Simulation summary

[PBEsol] zirconium titanate, (110)-oriented film, ~7 Å slab cut parallel to {100} of the tetragonal parent structure, with S occupying the outermost O sites: average nearest-neighbour interatomic distance = 2.030 Å, vertical height h between the lowest and highest atoms = 7.998 Å, nearest-neighbor distance between a substituted site and the rest of the film = 2.264 Å
[HSE06+D3(BJ)] Ag₄Ca₄Cl₃ITe₄ [Cm, #8]: computed energy band gap = 2.55 eV
[HSE06] Ho₂O₂Sb (1 0 0) surface [I4/mmm, #139], 3.8 Å thick film: magnetization M = 1.72 μB per atom
[r2SCAN+SOC] Te₄Ti₅ (1 1 0) surface [I4/m, #87], 14.3 Å thick film: vacuum work function = 3.81 eV